{"formula": "hohmannite (Fe2O(SO4)2·8H2O)", "sg": "P-1, No. 2", "xc": "r2SCAN+U+rVV10", "O 2p electron count per atom (filled states)": 5.0, "oxygen 2p band centre (filled states only, valence band top at zero) [eV]": -3.16}
{"formula": "strontium silver germanide (Sr2AgGe)", "sg": "Fm-3m, No. 225", "xc": "r²SCAN", "avg. Bader charge (Sr) [e]": 1.32, "avg. Bader charge (Ag) [e]": -0.92, "avg. Bader charge (Ge) [e]": -1.73}
{"formula": "PdAu3Al2 intermetallic", "sg": "C2/m, No. 12", "xc": "r²SCAN", "reflectivity (450 nm) [%]": 54, "reflectivity (550 nm) [%]": 64, "reflectivity (633 nm) [%]": 70, "reflectivity (650 nm) [%]": 71}
{"formula": "sodium iron bromide (NaFeBr3)", "sg": "Ama2, No. 40", "xc": "r2SCAN+U+rVV10", "effective mass of electrons [mₑ]": 23.00}
{"formula": "Cr3TeI7", "sg": "P3m1, No. 156", "xc": "HSE", "theoretical E_g (direct) [eV]": 1.60, "theoretical E_g^SOC [eV]": 1.01}
{"formula": "lanthanum fluoride", "sg": "P6_3cm, No. 185", "xc": "r²SCAN", "conduction-band effective mass parallel to the ab plane [mₑ]": 50}
{"formula": "VO(OH)", "sg": "Pnma", "xc": "r2SCAN+U", "spontaneous magnetization [T]": 0.66}
{"formula": "C12H11NO3", "sg": "P-1, No. 2", "xc": "HSE", "theoretical bandgap [eV]": 4.23}